First-principles data

At the r2SCAN with independent particles and HSE06's gap, at 589 nm level, Cu₃TaTe₂Se₂ in Cmm2 (gap: HSE06, wavelength: 589, thickness: 500) shows an index of refraction at 589 nm of 3.17 and a refractive-index anisotropy at 589 nm of 0.169. At the an independent-particle absorption spectrum (r2SCAN+rVV10, shifted to G0W0's gap) level, Li₂TiS₃ in Fddd (gap: G0W0, wavelength: 589, thickness: 500) shows an index of refraction at 589 nm of 3.96 and a refractive-index anisotropy at 589 nm of 0.452. According to r2SCAN with independent particles and HSE06's gap, at 589 nm, AlTh₂TaO₈ in P2 has an index of refraction at 589 nm of 2.06. At the PBE+D3 with independent particles and HSE06's gap, at 589 nm level, SbSeI in Pnma (gap: HSE06, wavelength: 589, thickness: 100) shows an index of refraction at 589 nm of 4.44 and a refractive-index anisotropy at 589 nm of 0.819. At the r2SCAN with independent particles and HSE06's gap, at 589 nm level, PaBO₄ in I4₁/amd shows an index of refraction at 589 nm of 2.19. According to an independent-particle absorption spectrum (r2SCAN+rVV10, shifted to G0W0's gap), RbNaTiO₃ in C2/c (gap: G0W0, wavelength: 589, thickness: 500) has an index of refraction at 589 nm of 1.78 and a refractive-index anisotropy at 589 nm of 0.088. At the PBE with independent particles and HSE06's gap, at 589 nm level, KMg₄As₃ in R3̄m (gap: HSE06, wavelength: 589, thickness: 500) shows an index of refraction at 589 nm of 3.14 and a refractive-index anisotropy at 589 nm of 0.078. At the r2SCAN with independent particles and r2SCAN's gap, at 589 nm level, MgNiO₃ in R3̄ (gap: own, wavelength: 589, thickness: 500) shows an index of refraction at 589 nm of 3.38 and a refractive-index anisotropy at 589 nm of 0.121. At the r2SCAN+rVV10 with independent particles and HSE06's gap, at 589 nm level, thallium chloroplatinate (Tl₂PtCl₆) in Fm3̄m (gap: HSE06, wavelength: 589, thickness: 500) shows an index of refraction at 589 nm of 2.26 and a refractive-index anisotropy at 589 nm of 0.000. At the r2SCAN with independent particles and HSE06's gap, at 589 nm level, vacancy-ordered double perovskite Cs2PdBr6 in Fm-3m (gap: HSE06, wavelength: 589, thickness: 500) shows an index of refraction at 589 nm of 2.78 and a refractive-index anisotropy at 589 nm of 0.000. According to r2SCAN with independent particles and HSE06's gap, at 589 nm, calcite-type AlBO3 in R-3c has an index of refraction at 589 nm of 1.72. According to an independent-particle absorption spectrum (r2SCAN+rVV10, shifted to HSE06's gap), CsPdTlAs₂ in Cmcm (gap: HSE06, wavelength: 589, thickness: 500) (remark: on HSE06's gap) has an index of refraction at 589 nm of 3.18 and a refractive-index anisotropy at 589 nm of 1.219. According to PBE with independent particles and HSE06's gap, at 589 nm, BSeF in Amm2 (gap: HSE06, wavelength: 589, thickness: 500) has an index of refraction at 589 nm of 1.84 and a refractive-index anisotropy at 589 nm of 0.791.